Calculated properties

Crystal & Space group & Method & Result & measured \\
\hline
Rb3CuO3 & #63 & DFT-r2SCAN & density 4.07 g/cm³; energy above competing phases 24 meV/atom; cohesive energy 3.22 eV/atom & - \\
Mn2Ni3Si3 & #193 & DFT-r2SCAN & density 5.95 g/cm³; energy above competing phases 219 meV/atom; cohesive energy 4.60 eV/atom; states at Fermi level 0.38 per eV per atom & - \\
LaAsO3 & #11 & DFT-r2SCAN & density 6.13 g/cm³; energy above competing phases -34 meV/atom; cohesive energy 5.73 eV/atom & - \\
iron(II) sulfide & #62 & DFT-r2SCAN & density 3.79 g/cm³; cohesive energy 4.31 eV/atom; states at Fermi level 0.511 per eV per atom & FeS (NiAs type, P63/mmc): cohesive energy 4.14 eV per atom; FeS (phase not stated): density 4.8 g/cm³ (298 K) \\